{"compound": "SrCuMnSe3", "space_group": "Cmcm, No. 63", "system": "neutral Se_i, supercell size: 36 atoms", "method": "DFT (r2SCAN)", "mean density of states in a window of roughly ±0.4 eV centred on E_F [states/eV per atom]": 0.385, "spin polarization around the Fermi energy [%]": 69.61, "total magnetization of the cell [μ_B]": 24.02, "maximum atom-resolved spin moment [μ_B]": 4.282}
{"compound": "RuCuAl4", "space_group": "P4/mmm, No. 123", "method": "optB86b-vdW", "mean density of states in a window of roughly ±0.4 eV centred on E_F [states/eV per atom]": 0.482}
{"compound": "ZrV7C4S4", "space_group": "Cmc2_1, No. 36", "system": "far configuration", "method": "DFT (PBEsol)", "mean density of states in a window of roughly ±0.4 eV centred on E_F [states/eV per atom]": 0.658, "E(pair) − E(isolated defects) [eV]": -0.029}
{"compound": "ScPdGe", "space_group": "P31m, No. 157", "method": "hybrid DFT (HSE06)", "mean density of states in a window of roughly ±0.4 eV centred on E_F [states/eV per atom]": 0.390}
{"compound": "Ca2RuIr3Si4", "space_group": "P-4m2", "method": "hybrid DFT (HSE06)", "mean density of states in a window of roughly ±0.4 eV centred on E_F [states/eV per atom]": 0.349}
{"compound": "Zn2ScAs2", "space_group": "P-3m1, No. 164", "method": "DFT (PBEsol)", "mean density of states in a window of roughly ±0.4 eV centred on E_F [states/eV per atom]": 0.410}
{"compound": "1T-SiTe2", "space_group": "P-3m1, No. 164", "system": "Se_Si, 25% Se doping", "method": "HISS", "mean density of states in a window of roughly ±0.4 eV centred on E_F [states/eV per atom]": 0.230}
{"compound": "ordered BaMg1.5Zn0.5", "space_group": "R-3m, No. 166", "system": "neutral O_i, supercell size: 24 atoms", "method": "DFT (PBEsol)", "mean density of states in a window of roughly ±0.4 eV centred on E_F [states/eV per atom]": 0.806}